Calculated properties

Fe₇Mn₂ (space group P3̄m1) | r2SCAN | density 7.39 g/cm^3 | ΔE vs. competing phases 104 meV per atom | atomisation energy per atom 4.24 eV/atom | total density of states (TDOS) at EF 0.77 per eV per atom
SnCaAs (space group P4/nmm) | r2SCAN+rVV10 | density 4.84 g/cm^3 | ΔE vs. competing phases -13 meV per atom | atomisation energy per atom 3.79 eV/atom | total density of states (TDOS) at EF 0.24 per eV per atom
BaB₄S₇ (space group Pmn2₁) | r2SCAN+rVV10 | density 3.40 g/cm^3 | ΔE vs. competing phases -17 meV per atom | atomisation energy per atom 4.98 eV/atom
GaPtSr₂ (space group R3m) | vdW-DF-cx | density 5.61 g/cm^3 | ΔE vs. competing phases 33 meV per atom | total density of states (TDOS) at EF 0.88 per eV per atom
Ga₂Se₅ (space group I4/m) | r2SCAN+rVV10 | density 5.21 g/cm^3 | ΔE vs. competing phases 39 meV per atom | atomisation energy per atom 3.25 eV/atom
ZrLa₄N₅ (space group I4) | PBEsol | density 7.12 g/cm^3 | ΔE vs. competing phases 21 meV per atom | total density of states (TDOS) at EF 0.22 per eV per atom
AlTaGe (space group Fdd2) | r2SCAN | density 9.68 g/cm^3 | ΔE vs. competing phases 17 meV per atom | atomisation energy per atom 5.44 eV/atom | total density of states (TDOS) at EF 0.28 per eV per atom
PdMgF₆ (space group R3̄) | r2SCAN | density 4.24 g/cm^3 | ΔE vs. competing phases -69 meV per atom | atomisation energy per atom 3.74 eV/atom; vs observed: density 4.21 g/cm³ (LiSbF6 type, X-ray)
Be₃ZnTe₄ (space group P4̄3m) | r2SCAN+rVV10 | density 5.26 g/cm^3 | ΔE vs. competing phases 17 meV per atom | atomisation energy per atom 3.38 eV/atom
ordered Mg₀.₂Hg₀.₄Cd₀.₄Te (space group R3m) | r2SCAN+rVV10 | density 6.22 g/cm^3 | ΔE vs. competing phases 4 meV per atom | atomisation energy per atom 2.32 eV/atom
InAu₄Mg (space group Cmmm) | r2SCAN | density 14.03 g/cm^3 | ΔE vs. competing phases 36 meV per atom | atomisation energy per atom 3.30 eV/atom | total density of states (TDOS) at EF 0.29 per eV per atom
ScGeTe4 (space group P-1) | r2SCAN+D4 | density 4.99 g/cm^3 | ΔE vs. competing phases 112 meV per atom
MoTaN (space group P4/nmm) | r2SCAN | density 13.06 g/cm^3 | ΔE vs. competing phases 17 meV per atom | atomisation energy per atom 6.98 eV/atom | total density of states (TDOS) at EF 0.24 per eV per atom
Ti₃CN₂ (space group P3̄m1) | r2SCAN | density 5.24 g/cm^3 | ΔE vs. competing phases 11 meV per atom | atomisation energy per atom 6.85 eV/atom | total density of states (TDOS) at EF 0.37 per eV per atom
MgHg2Se3 (space group Imm2) | r2SCAN | density 6.47 g/cm^3 | ΔE vs. competing phases 18 meV per atom | atomisation energy per atom 2.35 eV/atom
MgFeTi(PO4)3 (space group R3c) | r2SCAN+U | density 3.17 g/cm^3 | ΔE vs. competing phases 3 meV per atom
Ag₃PTe₂S₂ (space group Pmn2₁) | r2SCAN | density 5.56 g/cm^3 | ΔE vs. competing phases 77 meV per atom | atomisation energy per atom 2.89 eV/atom
IrGe (space group Pnma) | r2SCAN | density 14.05 g/cm^3 | ΔE vs. competing phases -16 meV per atom | atomisation energy per atom 5.82 eV/atom | total density of states (TDOS) at EF 0.52 per eV per atom
Pd₃Mn₂ (space group I4/mmm) | r2SCAN | density 9.65 g/cm^3 | ΔE vs. competing phases 18 meV per atom | atomisation energy per atom 4.23 eV/atom | total density of states (TDOS) at EF 0.28 per eV per atom
InNiSb (space group F4̄3m) | LDA | density 8.54 g/cm^3 | ΔE vs. competing phases 37 meV per atom | total density of states (TDOS) at EF 0.35 per eV per atom
IrRu₂ (space group Cmcm) | r2SCAN | density 15.91 g/cm^3 | ΔE vs. competing phases -1 meV per atom | atomisation energy per atom 6.63 eV/atom | total density of states (TDOS) at EF 0.78 per eV per atom
TiFeTe (space group F4̄3m) | r2SCAN | density 7.70 g/cm^3 | ΔE vs. competing phases 150 meV per atom | atomisation energy per atom 4.28 eV/atom
GaZnCo₂ (space group I4/mmm) | r2SCAN | density 8.94 g/cm^3 | ΔE vs. competing phases 49 meV per atom | atomisation energy per atom 3.51 eV/atom | total density of states (TDOS) at EF 0.54 per eV per atom
Ga₆Sr₂O₁₁ (space group Pnnm) | r2SCAN | density 5.24 g/cm^3 | ΔE vs. competing phases 0 meV per atom | atomisation energy per atom 5.09 eV/atom